Simulation summary

| formula | symmetry | system | method | remark | volume per atom [Å3/atom] |
|---|---|---|---|---|---|
| Sr2La2CuW2O12 | R-3m | - | GGA-PBEsol | - | 12 |
| orthorhombic CTe2 | Ibam, no. 72 | at 6 GPa | HSE06+D3(BJ) | - | 20 |
| Au4Pd4Ge | I4/mmm | - | r²SCAN+SOC | - | 16 |
| LiLuO2 | I41/amd | -0.75% biaxial strain in the (110) plane | r2SCAN meta-GGA | - | 12 |
| ScInPbCl6 | P312 | +0.5% uniaxial strain along [0001] | MACE-MPA-0 (machine-learned potential) | - | 34 |
| Ni3N | P6322 | -0.5% uniaxial strain along [1-100] | r2SCAN meta-GGA | - | 10 |
| Mo2CrRuN4 | P-3m1 | - | HSE06 hybrid DFT | - | 9 |
| tetragonal Rb2ZnSnTe4 | I-42m, no. 121 | - | HSE06 hybrid DFT | - | 36 |
| trigonal Pb5SnSe6 | P-3m1, no. 164 | +1% uniaxial strain along [0001] | HSE06 hybrid DFT | - | 29 |
| rhombohedral Hf4AuCu2Ga | R-3m, no. 166 | - | r2SCAN meta-GGA | - | 18 |
| tetragonal MgMnSn | P4/nmm, no. 129 | spins ferromagnetic | GGA-PBEsol | - | 19 |
| hexagonal SrNiCuSi | P6_3mc, no. 186 | +0.8% uniaxial strain along [11-20] | r2SCAN meta-GGA | - | 19 |
| TiNbSn2As2 | P4mm | +4.5% biaxial strain in the (001) plane | r2SCAN meta-GGA | - | 21 |
| hexagonal AuCuFe2O4 | P-6m2, no. 187 | +2.4% biaxial strain in the (0001) plane | GGA-PBEsol | doubtful: it relaxed to a cell whose proportions differ from the given one's by over 8% | 11 |
| tetragonal Hf2VPt | P4/mmm, no. 123 | - | rSCAN | - | 18 |
| rhombohedral KUF6 | R-3, no. 148 | - | HSE06 hybrid DFT | - | 18 |
| rhombohedral MgAg2Mn2O6 | R-3, no. 148 | - | r2SCAN meta-GGA | - | 11 |
| tetragonal Ag8Ni | I4/mmm, no. 139 | - | GGA-PBEsol | - | 16 |
| rhombohedral CsClF6 | R-3m, no. 166 | - | HSE06 hybrid DFT | - | 19 |
| rhombohedral V5C3P2 | R-3m, no. 166 | - | HSE06 hybrid DFT | - | 10 |
| orthorhombic ordered Hf1.5Ti0.5CrSi2 | Amm2, no. 38 | +1% uniaxial strain along [100] | GGA-PBEsol | - | 15 |
| cubic Pt7Al | Fm-3m, no. 225 | at 2 GPa | PET-OMAD-S (machine-learned potential) | - | 15 |
| cubic LiTiPtGa | P-43m, no. 215 | - | PET-OMAD-S (machine-learned potential) | - | 14 |
| ScAg5 | C2/m | - | HISS+SOC | - | 18 |